At the PET-MAD-S 1.6+D3(BJ) (machine-learned potential) level, triclinic SrCaIn2Al2Te5Se3 (No. 1) shows an atomic volume of 31 A^3/atom.
According to mBEEF, Au_Ag in cubic ScAg2In (No. 225) (1 in every 16 substituted) (remark: doubtful: it includes the strain energy of another functional's geometry) has an energy of substitution of -0.8 eV.